DFT results

- tetragonal scandium tellurate [#136], interstitial H atom (H_i), in the growth that favours it most: r2SCAN with HSE06 band edges formation energy with Fermi level at valence band top (charge +1) -1.63 eV, formation energy with Fermi level at valence band top (charge 0) 1.74 eV, formation energy with Fermi level at valence band top (charge -1) 4.46 eV
- hexagonal InPtHo [#189], (10-10)-oriented surface, outermost layer Ho, subsurface Pt: DFT-r2SCAN surface energy 1.44 J/m2
- argyrodite Ag8GeS6, Ge-site Fe (Fe_Ge): DD-RSH-CAM transition level above valence band (0/-1) 0.26 eV, transition level below conduction band (0/-1) 1.51 eV
- trigonal Sn2HfBa3O9 [#164], (01-12)-oriented surface, outermost layer a half-occupied layer of O, subsurface BaSnO, 2 O and BaHfO, from the bulk band edges: DFT-r2SCAN ionization potential 6.00 eV